Calculated properties

With DFT (r2SCAN), we obtain for Li2CdSiS2Se2 (Cc) (-0.75% biaxial strain parallel to (001)) a mean atomic volume of 21.9 A^3/atom.